Simulation summary

crystal & space group & case & method & remark & result \\
\hline
MoSi2 & I4/mmm & free-standing 3.13 nm thick (001) film, 24 atomic layers, both faces Si-terminated and cut 1.29 Å above the next Mo layer & RPBE on rescaled r2SCAN geometries & this method missed its lab check on elements' work functions & Φ 4.42 eV \\
the gas-phase protolysis TiF4 + (CH3)2NNH2 → Ti(CH3N(CH3)NH)F3 + HF & - & - & ωB97M-V//ωB97X-D3(BJ) & - & transmission coefficient κ (Eckart tunneling, highest TS, 100 °C) 1; transmission coefficient κ (Eckart tunneling, highest TS, 200 °C) 1; transmission coefficient κ (Eckart tunneling, highest TS, 300 °C) 1; transmission coefficient κ (Eckart tunneling, highest TS, 400 °C) 1 \\